DFT results

We ran LDA on polar orthorhombic (Pca21) ZrO2 with Al on 6.25% of the cation sites and Ta on 6.25% of the cation sites (stress-free, one quasi-random Zr28Al2Ta2O64 cell, single domain, axis 1 the long one and 3 along the polarization as counted from fluorite) (remark: not checked against measurements) and found that its C11 is 366 GPa, its C22 is 385 GPa, its C33 is 379 GPa, its C23 is 132 GPa, its C13 is 114 GPa and its C12 is 146 GPa.
We ran PBE0-D3(BJ)//ωB97X-D3(BJ) on gaseous TaHF (name: fluorohydridotantalum) (remark: not checked against measurements) and found that its anion vertical detachment energy is 1.07 eV.
We ran r2SCAN+rVV10 on polar orthorhombic (Pca21) ZrO2 with La on 12.5% of the cation sites, Si on 6.25% of the cation sites and compensating vacancies on 3.12% of the O sites (stress-free, one quasi-random Zr26La4Si2O62 cell) (remark: the polar phase is strongly distorted) and found that its mean q_B(La) is 2.16 e, its mean q_B(Zr) is 2.68 e, its mean q_B(Si) is 3.29 e and its mean q_B(O) is -1.37 e.
When (111) cleavage through a layer of substitutional Be on Si sites in Si in Fd-3m (1 Be per 4 primitive in-plane unit cells (planar density 1.95 × 10¹⁴ cm⁻²), electrically neutral cell, fracture plane between layers initially 2.36 Å apart) is calculated with HSE06 on r2SCAN geometries (remark: not checked against measurements; may depend on the slab's thickness; less certain, as the guest may lift the face's reconstruction), the change in relaxed ideal work of fracture per Be atom (energy at the new surface minus that in the bulk, negative if embrittling) is -2.23 eV, the relative change in relaxed cleavage energy compared with the pristine crystal is -22.7 % and the relaxed work of separation W_sep (both surfaces combined) is 2.36 J m⁻².
We ran B2GP-PLYP-D3(BJ)//ωB97X-D3(BJ) on the gas-phase dissociative ionization e⁻ + Ta(NtBu)(NEtMe)2 → Ta(NtBu)(NEtMe) + NEtMe⁺ (rearranged) + 2 e⁻ (remark: not checked against measurements) and found that its thermodynamic threshold (T = 0 K) is 9.12 eV.
When a Zn atom (bonded to 4 O; 3.81 Å from the defect) at an O vacancy holding one H (charge +1; as H on metal; the missing O was bonded to 2 In and 1 Ga; nearest metals Ga at 1.5 Å, In at 2.2 Å, In at 2.7 Å, Ga at 3.5 Å and Ga at 3.6 Å) in amorphous InGaZnO4 quenched at 270 K/ps is calculated with r²SCAN (remark: not checked against measurements; a learned potential made the glass; without the cell's charged background, about 0.2 eV higher per unit of positive charge; with the core hole its sign may differ), the initial-state Zn 1s binding energy relative to the average for zinc in the defect-free film is 0.22 eV and the Zn 1s binding energy shift in the initial-state approximation, relative to the same atom without the defect is -0.04 eV.
When an In atom (neighbours O at 2.10, 2.15, 2.16, 2.21, 2.24 and 2.28 Å; nearest metal Ga at 2.99 Å; 3.65 Å from the defect) at an O vacancy (charge +1; the missing O was bonded to 1 In, 1 Ga and 1 Zn; nearest metals Zn at 2.1 Å, In at 2.4 Å, Ga at 2.4 Å, Ga at 2.6 Å and Zn at 3.2 Å) in amorphous InGaZnO_x (In/Ga/Zn molar ratio 3/2/1) is calculated with HSE06 on r2SCAN geometries (remark: not checked against measurements; a learned potential made the glass; this method's Ga and In couplings were 30 to 70% too small in two measured radicals; the isotropic part lacks core polarization; this form is never the stable one in HSE06), the ¹¹⁵In Fermi contact hyperfine coupling is 43.9 MHz, the ¹¹⁵In hyperfine coupling tensor principal component (smallest in magnitude) is 42.7 MHz, the ¹¹⁵In hyperfine coupling tensor principal component (intermediate in magnitude) is 43.1 MHz and the ¹¹⁵In hyperfine interaction along the principal axis of strongest coupling is 45.8 MHz.
When a gain peak (mostly the antisymmetric C-H stretch of CH3 bonded to Si) in the infrared difference spectrum (after less before, reacting groups only, field normal to the surface, 20 cm-1 line width) of the step Ge-H* + SiMe3(NMe2) → Ge-SiMe3* + HNMe2 on dimerized Ge(100) slab (2×1 reconstruction, one terminal H per dimer atom) (1.3 nm² surface cell) is calculated with r2SCAN+rVV10 (remark: not checked against measurements; this method's intensities are noisy on Si and Ge, and weak ones by twofold or more; the product may have lower forms), the height-matched single-line IR intensity gained per simulation cell is 13 km/mol.
We ran r2SCAN+rVV10//rev-vdW-DF2 on the surface reaction CpAl(CH3CH(CH2)CH3)2(ads) → CpAl(CH3CH(CH2)CH3)(ads) + CH3CH(CH2)CH3(ads) on Al/Sc-terminated Al3Sc(111) (remark: this method puts whole depositions too far uphill) and found that its ΔE of reaction with adsorbates at infinite separation is -0.18 eV.
When a free pair of neutral vanadium and niobium atoms (lowest-energy state found, with respect to the isolated atoms) is calculated with scalar-relativistic MP2 (remark: not checked against measurements; far from CCSD(T), as second order isn't enough), the interatomic potential at 1.2 Å is 27.64 eV, the interatomic potential at 1.3 Å is 11.55 eV, the interatomic potential at 1.4 Å is 1.470 eV, the interatomic potential at 1.5 Å is -4.726 eV and the interatomic potential at 1.6 Å is -8.416 eV.
When La2Ru3Ge5 in Ibam (r2SCAN-relaxed structure, c < a < b) is calculated with PBEsol + Boltzmann transport with a constant mean free path (remark: not checked against measurements), the three-axis average of the transverse orbital MR at a field-mean free path product of 100 T nm is 6.5 %, the three-axis average of the transverse orbital MR at a field-mean free path product of 1000 T nm is 160 %, the orbital contribution to the longitudinal magnetoresistance at Bλ = 100 T nm, averaged over x, y and z is 2.8 % and the orbital contribution to the longitudinal magnetoresistance at Bλ = 1000 T nm, averaged over x, y and z is 28 %.
We ran harmonic transition-state theory on r2SCAN+rVV10//rev-vdW-DF2 on the dissociation of adsorbed Al(CH3CH(CH2)CH3)2 into adsorbed Al(CH3CH(CH2)CH3) and CH3CH(CH2)CH3 on Al/Co-terminated CoAl(110) (remark: the same calculation in rev-vdW-DF2 missed its lab check on barriers; the slab's lower magnetic state isn't used) and found that its log₁₀ of the forward rate constant k_f (s⁻¹) at 200 °C is 9.8, its log₁₀ of the forward rate constant k_f (s⁻¹) at 300 °C is 10.4, its log₁₀ of the forward rate constant k_f (s⁻¹) at 400 °C is 10.8 and its log₁₀(k_−1/s⁻¹), reverse step, per site with θ = 1 for each reacting adsorbate, T = 300 °C is 6.1.
We ran HSE06 on r2SCAN geometries on a Zn atom (bonded to 4 O and 1 H; to 4 O without the defect; 1.59 Å from the defect) at an O vacancy holding one H (charge +1; as H on metal; the missing O was bonded to 1 In, 1 Ga and 2 Zn; nearest metals Zn at 1.6 Å, In at 2.0 Å, Ga at 2.5 Å, Zn at 3.1 Å and Zn at 3.3 Å) in amorphous InGaZnO_x (In/Ga/Zn molar ratio 1/1/2) (remark: such values missed their lab check; a learned potential made the glass; includes a lasting rearrangement of the glass; the sign means little, as η is near 1) and found that its C_Q (e²qQ/h) of ⁶⁷Zn is 16.8 MHz.
When the aqueous oxidation of the Si-Si bond of Si(SiH3)(OH)2-SiH3 (a cluster model of silicon) by H2O2 with H3O⁺ (3 further explicit waters, etchant at 1 mol/L, its parts already together, multistep oxidation) is calculated with LC-ωPBE-D3(BJ)/SMD//B3LYP-D4 (remark: this method missed its lab check; in ωB97M-V/SMD it lies below a neighboring minimum, so is no barrier from that side), the Gibbs free energy difference ΔG at 25 °C of transition state 1 (Si-O formation accompanied by H transfer) with respect to the sum of the isolated reactants is 39.1 kJ/mol.
We ran GGA-PBEsol on polar orthorhombic (Pca21) HfO2 with Sc on 9.38% of the cation sites and P on 9.38% of the cation sites (stress-free, one quasi-random Hf26Sc3P3O64 cell) (remark: not checked against measurements) and found that its mean optical dielectric constant is 4.90.
We ran r2SCAN+rVV10+SOC on C on Se's site in free-standing monolayer WSe2 (2H) under 2% biaxial compression (remark: such values missed their lab check) and found that its acceptor level (−/0) above E_v is 0.79 eV, its acceptor level (−/0) below E_c is 0.63 eV, its Fermi-level position of the 0/-1 charge-state transition, with the vacuum level as zero is -4.24 eV, its double acceptor level (2−/−) above E_v is 1.95 eV, its double acceptor level (2−/−) below E_c is -0.53 eV and its Fermi-level position of the -1/-2 charge-state transition, with the vacuum level as zero is -3.08 eV.
We ran detailed balance with unit sticking on optB88-vdW//rev-vdW-DF2 on adsorbed HI on Al/Rh-terminated RhAl(110) (remark: the same calculation in rev-vdW-DF2 missed its lab check on binding energies; some starts fell apart, so it may be short-lived) and found that its log₁₀ of the desorption rate coefficient in s⁻¹ at 200 °C is 8.5, its log₁₀ of the desorption rate coefficient in s⁻¹ at 300 °C is 9.5 and its log₁₀ of the desorption rate coefficient in s⁻¹ at 400 °C is 10.2.
When an O atom (neighbours Zn at 1.98 Å (which has 5 O), In at 2.13 Å (6 O), In at 2.15 Å (6 O), In at 2.22 Å (7 O)) in amorphous InGaZnO_x (In/Ga/Zn molar ratio 10/1/1) (undefected host, quenched structure no. 3, broadening width 1 eV, energies corrected to reproduce the experimental peak in ZnO) is calculated with LAK with a full core hole on r2SCAN geometries (remark: such values missed their lab check; a learned potential made the glass), the O K-edge absorption threshold (taken at a cross-section of 0.25 Mb) is 531.74 eV, the O K-edge XAS centroid (528–548 eV) is 538.65 eV, the 1st peak energy in O K-XANES (of 2 peaks) is 534.1 eV and the position of the 2nd of 2 oxygen K-edge absorption peaks is 539.4 eV.
We ran r²SCAN on the exchange of a solute Si atom with a neighboring Ru vacancy in Ru in P63/mmc (d = 2.64 Å, Δ(x, y, z) = (0.33, 0.67, 0.5) in fractional coordinates) (remark: not checked against measurements) and found that its energy barrier E_b is 0.62 eV.
We ran r²SCAN on Nb at the Mo/TiN coincidence phase boundary, (110) plane of Mo against the N-terminated (111) plane of TiN (ground-state solute site, one solute per 0.98 nm² of interface, lattice-matched at 14:13 surface cells with a 0.8° twist, TiN strained by 0.2% and -2.7%) (remark: an idealized interface, with no sites tried inside the TiN) and found that its smallest Nb-N spacing around the Nb solute is 2.10 angstrom, its smallest Nb-Mo spacing around the Nb solute is 2.68 angstrom, its Bader charge of the niobium solute is 1.32 e and its volume of the Voronoi polyhedron around the Nb solute is 13.7 Å^3.
When an In atom (neighbours O at 2.08, 2.11, 2.13, 2.21 and 2.22 Å; H at 2.08 Å; nearest metal Zn at 3.09 Å; 2.08 Å from the defect) at interstitial H (charge 0; as H on metal; nearest metals Zn at 1.9 Å, In at 2.1 Å, In at 2.4 Å, Zn at 2.8 Å and In at 3.3 Å) in amorphous InGaZnO_x (In/Ga/Zn molar ratio 3/1/2) is calculated with LAK on r2SCAN geometries (remark: a learned potential made the glass; the structure isn't a minimum in HSE06; this form is never the stable one in HSE06), the s-orbital spin population in the atom's PAW sphere is -0.008 electrons, the on-site p spin magnetisation within the PAW radius is -0.008 electrons and the d-projected spin population within the atomic PAW sphere is 0.008 electrons.
We ran RPBE//rev-vdW-DF2 on the reaction 2 Ru(CO)5(g) + 3 SiH4(g) → Ru2Si3(s) + 10 CO(g) + 6 H2(g) (remark: this method missed its lab check, putting depositions too far uphill) and found that its ZPE-uncorrected reaction energy (electronic energies only) is 3.37 eV, its reaction free energy at 200 °C with each gas at 1 bar is -4.00 eV, its reaction free energy at 300 °C with each gas at 1 bar is -5.39 eV and its reaction free energy at 400 °C with each gas at 1 bar is -6.78 eV.
When Mg5Hg3 in P63/mcm (r2SCAN structure) is calculated with HSE, the a-axis ρ₀λ figure of merit in the constant-mean-free-path approximation is 18.1 ×10⁻¹⁶ Ω m², the resistivity–mean free path product for transport along c, constant-λ approximation is 15.0 ×10⁻¹⁶ Ω m² and the resistivity-mean free path product ρλ in the constant-λ approximation (from the orientationally averaged conductivity) is 16.9 ×10⁻¹⁶ Ω m².
When MoO2(CH3)Cl on the (321) surface of molybdenum is calculated with rev-vdW-DF2 (remark: this method missed its lab check), the E_f [Mo(s)/CH4(g)/HCl(g)/H2O(g)/H2(g) references] is -4.64 eV.
We ran r2SCAN-D4//ωB97X-D3(BJ) on the gas-phase dissociative electron attachment e⁻ + VO(OMe) → V(OMe)⁻ + O (remark: not checked against measurements) and found that its thermodynamic threshold (T = 0 K) is 5.96 eV.
When the reaction FC6H4NH2 → C6H5FN* + H* (by N-H scission, opening one of the surface's Si-N bonds) on non-crystalline Si3N4 with 4.3 surface NH2 and 4.3 surface NH per square nanometer (surface cell area 1.16 nm²) is calculated with ωB97M-V//r2SCAN+rVV10 (remark: r2SCAN+rVV10 missed its lab check on barriers; a lower path may exist; its edge-sharing tetrahedra may be unusually reactive; one patch of a glass that a learned potential made; the adsorbed and transition states count from slightly different forms of the surface; the slab has a lower form), the E_a from the adsorbed state is 1.68 eV.
We ran rev-vdW-DF2 on As in place of one Si atom 1.4 Å below the Si-terminated NiSi2(111) surface (remark: this method missed its lab check on pure metals) and found that its ΔE for host + AsH3(g) → host with As in place of one Si + 3/2 H2(g) + Si(s) is 0.17 eV and its E_segr from a like site at 4.6 Å depth to this site (negative if exothermic) is 0.17 eV.
We ran RPBE//rev-vdW-DF2 on AlH3Cl on the (110) surface of tungsten (remark: the same calculation in rev-vdW-DF2 missed its lab check) and found that its E_f [reference phases: Al(s), HCl(g), H2(g)] is -3.49 eV.
When the prereactive complex in the gas-phase abstraction reaction of PtCl2(CO)2 with SiCl3 forming PtCl(CO)2 and SiCl4 (doublet spin state) is calculated with PBE0-D3(BJ)//ωB97X-D3(BJ) (remark: not checked against measurements; strong spin-orbit coupling is left out), the relative enthalpy at 298 K (vs. separated reactants) is -66.9 kJ/mol.
When the reaction MoO2Cl2 → MoO2Cl* + Cl* at a full inhibitor layer of acetylacetone (enol) (bound by Hacac → C5H7O2* + ½ H2; 3.4 per nm²) on bare (100) face of TiN (A = 1.78 nm², P = 10 Pa) is calculated with transition-state theory on r2SCAN+rVV10 (remark: not checked against measurements; with estimated vibrations), the base-10 logarithm of the reverse rate coefficient in s⁻¹ at 400 °C is 3.2.
When the reaction O(surface) + Cl2(g) → 2 Cl(surface) + 1/2 O2(g) on initially adsorbate-free anatase TiO2(101) with 1.7 × 10¹⁴ O atoms/cm² replaced, 2 Cl for each O (1.16 nm² supercell) is calculated with RPBE//r2SCAN+rVV10 (remark: not checked against measurements), the average reaction energy from zero to this coverage is 0.19 eV.
When a complex of a Si-on-Hf substitution and a N-on-O substitution in o-HfO2 in Pca21 (lowest-energy configuration for each charge state) is calculated with HSE (remark: not checked against measurements), the V_rel (q = -1, E_F = VBM) is 3.7 Å^3, the relaxation volume in charge state -1 with the Fermi level at the conduction band minimum is 2.3 Å^3, the change in formation energy per unit tensile biaxial strain in the (001) plane for charge state -1 with the Fermi level at the valence band maximum is -104 meV/% and the dE_f/dε (uniaxial stress ∥ [100], tensile ε > 0, q = -1, E_F = E_VBM) is -43 meV/%.